DFT results

Formula; System; Functional; Remark; Energy change from the stoichiometric interface (relative to O2 and N2 at 0 K, uncorrected) [eV per O replaced]
ferroelectric o-phase (Pca21) HfO2 (001) layer between two grounded Ti-terminated TiN (111) contacts; 8 cation planes thick, rock-salt TiN strained to fit the film, abrupt single-domain model, polarization counted from cubic fluorite, with 1/2 O removed and 1/2 N added for each outermost cation at its top interface, polarized toward the top interface; r2SCAN+rVV10; "not checked against measurements; includes any change in the interface's reconstruction"; 1.78